Computed values

crystal  space group  functional  net magnetization [μ_B/atom]
Zr2Si  I4/mcm  r2SCAN meta-GGA  0.0
hexagonal KSr(CO₃)F  P6̄m2  r2SCAN meta-GGA  0.0
Th3Co2Tl2  Cmmm  r2SCAN meta-GGA  0.0
tetragonal Ta₄NiGa  P4/mcc  r2SCAN meta-GGA  0.0
rhombohedral Na₃Au₃Sb₂  R3̄m  r2SCAN+rVV10  0.0
matlockite-type BaClF  P4/nmm  r2SCAN meta-GGA  0.0
tetragonal BaO2  I4/mmm  r2SCAN meta-GGA  0.0
NaCl-type YBi  -  r2SCAN+D4  0.0